triclinic C26H17F2NO4 (#2), at 6 GPa
functional: SevenNet-0+D3(BJ) (machine-learned potential)
remark: without LO-TO splitting
ω_max(Γ): 3449 1/cm

tetragonal B2N4PSc3 (#119)
functional: PET-OMAD-S (machine-learned potential)
remark: without LO-TO splitting
ω_max(Γ): 795 1/cm

tetragonal AlCuY2 (#123)
functional: PET-OMat-S (machine-learned potential)
remark: without LO-TO splitting
ω_max(Γ): 240 1/cm

hexagonal GaGdRh (#189)
functional: MACE-MPA-0 (machine-learned potential)
remark: without LO-TO splitting
ω_max(Γ): 172 1/cm

Hf3TaP4 (P3m1)
functional: PET-OMAD-S (machine-learned potential)
remark: without LO-TO splitting
ω_max(Γ): 412 1/cm

Fe6Cu3PdIr2 (P4/mmm)
functional: PET-OMat-S (machine-learned potential)
remark: without LO-TO splitting
ω_max(Γ): 263 1/cm

orthorhombic AgCoCuSn (#47), +1.5% shear strain between [010] and [100]
functional: HSE06
remark: without LO-TO splitting
ω_max(Γ): 212 1/cm

rhombohedral GaN5Sc2Y2 (#166)
functional: PBEsol
remark: without LO-TO splitting
ω_max(Γ): 614 1/cm

trigonal F6IrLiRb (#149)
functional: SevenNet-0 (machine-learned potential)
remark: without LO-TO splitting
ω_max(Γ): 554 1/cm

trigonal Ba3O8Rh2Sr (#164)
functional: MACE-MPA-0 (machine-learned potential)
remark: without LO-TO splitting
ω_max(Γ): 651 1/cm

SrAl2HfO6 (P-6m2)
functional: PET-OMat-S (machine-learned potential)
remark: without LO-TO splitting
ω_max(Γ): 757 1/cm

tetragonal CaO3Ti perovskite, +0.75% uniaxial strain along [110]
functional: rigid-ion Morse (force field)
remark: without LO-TO splitting
ω_max(Γ): 896 1/cm

Mg2Cd4Se5S (P1)
functional: PET-OMat-S (machine-learned potential)
remark: without LO-TO splitting
ω_max(Γ): 305 1/cm

hexagonal BiCuO2 (#194)
functional: PBEsol
remark: without LO-TO splitting
ω_max(Γ): 690 1/cm

tetragonal Mn4ScTa (#123)
functional: PET-OMat-S (machine-learned potential)
remark: without LO-TO splitting
ω_max(Γ): 264 1/cm

Li2GeCl4 (I4/mmm)
functional: rev-vdW-DF2
remark: without LO-TO splitting
ω_max(Γ): 438 1/cm

monoclinic BaO8SrZr3 (#8)
functional: MACE-MPA-0 (machine-learned potential)
remark: without LO-TO splitting
ω_max(Γ): 598 1/cm

orthorhombic CoCu5Pt6 (#71)
functional: EAM (force field)
remark: without LO-TO splitting
ω_max(Γ): 241 1/cm

Pt2AuAl (P4/mmm)
functional: PBEsol
remark: without LO-TO splitting
ω_max(Γ): 353 1/cm

trigonal CaO3Zn2 (#156), at 3 GPa
functional: PBEsol
remark: without LO-TO splitting
ω_max(Γ): 601 1/cm

Lu4SeS3 (Cmmm)
functional: PET-OMAD-S (machine-learned potential)
remark: without LO-TO splitting
ω_max(Γ): 321 1/cm

tetragonal Ga2Ir2La (#139)
functional: HSE06
remark: without LO-TO splitting
ω_max(Γ): 254 1/cm

tetragonal Mo3Ru5 (#123)
functional: PBEsol
remark: without LO-TO splitting
ω_max(Γ): 249 1/cm

KAlSnPbO6 (R3)
functional: MACE-MPA-0 (machine-learned potential)
remark: without LO-TO splitting
ω_max(Γ): 646 1/cm

orthorhombic Ni2Ru7 (#71)
functional: PET-OMat-S (machine-learned potential)
remark: without LO-TO splitting
ω_max(Γ): 243 1/cm

tetragonal CdCoRuV (#99)
functional: PET-OMat-S (machine-learned potential)
remark: without LO-TO splitting
ω_max(Γ): 260 1/cm

cubic AuInSb (#216)
functional: PBEsol
remark: without LO-TO splitting
ω_max(Γ): 106 1/cm

triclinic C18H14O2Se2 (#2), at 4 GPa
functional: r2SCAN+D3(BJ)
remark: without LO-TO splitting
ω_max(Γ): 3220 1/cm

tetragonal BiIn (#129), +4.5% biaxial strain in the (100) plane
functional: r2SCAN
remark: without LO-TO splitting
ω_max(Γ): 133 1/cm

CsNaBi3 (Fmmm)
functional: PET-OMAD-S (machine-learned potential)
remark: without LO-TO splitting
ω_max(Γ): 135 1/cm

tetragonal ordered Ga0.8Al0.2As (#82), +1.5% biaxial strain in the (001) plane
functional: r2SCAN
remark: without LO-TO splitting
ω_max(Γ): 345 1/cm

half-Heusler BiNiY, -1% biaxial strain in the (001) plane
functional: r2SCAN
remark: without LO-TO splitting
ω_max(Γ): 188 1/cm